DFT results

m-ZrO2 (-101) slab in vacuum (P21/c, 8 cation layers), with 5 H2O taken up on each face per 35 Å² cell / one-shot HSE06 on r²SCAN+rVV10 orbitals and geometries (remark: the same calculation in r2SCAN+rVV10 missed its lab check) / γ_surf (mean of both faces, relative to the crystal and free H2O at 0 K): -0.60 J/m² / ΔE_ads per H2O vs. the bare slab (exothermic if negative): -0.869 eV
m-HfO2 (100) slab in vacuum (P21/c, 6 cation layers), 2×1 cell, bare / one-shot HSE06 on r²SCAN+rVV10 orbitals and geometries (remark: not checked against measurements) / γ_surf (mean of both faces): 1.83 J/m² / relative energy ΔE referenced to monoclinic P21/c bulk: 516.7 meV per cation
free-standing (110) slab of polar orthorhombic (Pca21) Hf0.5Zr0.5O2 with 8 cation layers, polar axis c, Hf and Zr in alternate planes, with 1 HCl taken up on each face per 37 Å² cell / LDA on r²SCAN+rVV10 geometries (remark: not checked against measurements) / γ_surf (mean of both faces, relative to the crystal and free HCl at 0 K): 0.61 J/m² / formation energy relative to monoclinic P21/c bulk and gas-phase HCl at 0 K: 220.1 meV per cation / relative energy of the parent bulk polymorph, referenced to bulk monoclinic P21/c: 43.9 meV per cation / ΔE_ads per HCl vs. the bare slab (exothermic if negative): -2.689 eV